First-principles data

r2SCAN predicts that ordered Mg0.5Hg0.5ThN2 in Pmm2, no. 25 has a ΔHf of -1.0 eV atom⁻¹.

LDA predicts that CaRuCuSi2 in I-4m2 has a ΔHf of -0.6 eV atom⁻¹.